DFT results

Formula & System & Theory & Remark & Result \\
\hline
phosphorus substituted for aluminum at the symmetrical Σ11 (113)[1$\bar{1}$0] tilt boundary in Al$_{3}$Sc with the L1_2 structure & Al-site substitution at the site of greatest compression, GB area per solute 1.11 nm² & r²SCAN & not checked against measurements & E$_{seg}$ relative to a substitutional site in bulk Al$_{3}$Sc (negative if bound) -0.41 eV \\
Cu on the Al site at the coincidence interface between Al$_{3}$Sc(111) and Ti-terminated TiN(111) & areal solute density 1/0.87 nm⁻², commensurate 1:4 surface cells, θ = 0°, ε(TiN) = -3.4%, -3.4% & GGA-PBEsol & not checked against measurements; an idealized interface, with no sites tried inside the TiN & E$_{seg}$ at the most stable segregation site, relative to a substitutional site in bulk Al$_{3}$Sc (negative if bound) 0.22 eV \\